First-principles data

With PBEsol, we obtain for D019 Ti₃In a net magnetic moment μ of 0.00 μB per atom.

With r2SCAN+U, we obtain for Ag₂NiMnO₄ (space group #13) a net magnetic moment μ of 0.00 μB per atom.

Calculations on ordered Hf₀.₅Zr₀.₅Fe₂ (space group #216) with r2SCAN yield a net magnetic moment μ of 1.21 μB per atom.

With r2SCANh, we obtain for BaZr₆O₁₃ (space group #2) a net magnetic moment μ of 0.00 μB per atom.